Computed values

a-InGaZnO₄ obtained at a quenching rate of 270 K ps⁻¹, Zn atom (bonded to 4 O; to 5 O without the defect; 2.47 Å from the defect) at an O vacancy (charge +2; the missing O was bonded to 2 In, 1 Ga and 1 Zn; nearest metals In at 2.3 Å, Zn at 2.5 Å, In at 3.0 Å, Ga at 3.3 Å and Ga at 3.4 Å)
functional: r²SCAN
remark: not checked against measurements; a learned potential made the glass; includes a lasting rearrangement of the glass; without the cell's charged background, about 0.2 eV higher per unit of positive charge; with the core hole its sign may differ
initial-state Zn 1s binding-energy shift (relative to its element's mean in the defect-free film): 0.86 eV
initial-state Zn 1s binding-energy shift (relative to the same atom without the defect): 0.45 eV